Computed values

At the DFT (r2SCAN) level, Sn at the coincidence interface of Ru(0001) with N-terminated WC-type TaN(0001) (one solute atom per 1.01 nm², matched at 16:13 surface cells, rotated by 13.9°, TaN strained by 2.2% and 2.2%) (remark: not checked against measurements; an idealized interface, with no sites tried inside the TaN; the fracture surfaces are metastable) shows a fracture-surface segregation energy of a solute in Ru, from a bulk substitutional site to the Ru fracture surface, negative if bound of -2.47 eV. At the DFT (r2SCAN) level, Cl at the Σ13 (31-40)[0001] symmetric tilt grain boundary in hcp Ru (one solute atom per 0.83 nm²) (remark: not checked against measurements; the host has moments that may be an artifact) shows a surface binding energy of the solute relative to a substitutional site in bulk Ru, negative for binding, for the site inherited from the cleaved boundary of -5.48 eV. At the DFT (r2SCAN) level, S at the coincidence interface of Ru(0001) with N-terminated wurtzite AlN(000-1) (one solute atom per 0.76 nm², matched at 4:3 surface cells, rotated by 30°, AlN strained by 0.5% and 0.5%) (remark: not checked against measurements; an idealized interface, with no sites tried inside the AlN; includes a transfer of charge that parted faces wouldn't have) shows an E<sub>seg</sub>,FS (solute, bulk Ru substitutional site to AlN fracture surface, negative if bound) of -2.95 eV.